Simulation summary

Cd2CuO3 (Immm), +0.5% biaxial strain in the (100) plane
functional: PET-OMAD-S (machine-learned potential)
volume: 12.0 Å³ per atom

ordered Ta$_{0.5}$Nb$_{0.5}$Sb (Imm2)
functional: PBEsol
remark: doubtful
Voigt–Reuss–Hill shear modulus: 54.18 GPa
Hill Young's modulus E$_H$: 144.3 GPa
Hill-averaged Poisson ratio: 0.332
longitudinal sound velocity v$_l$ (polycrystalline): 4.549 km s⁻¹
transverse acoustic velocity v$_T$ in polycrystalline form: 2.284 km s⁻¹
Θ$_D$ (elastic): 277.8 K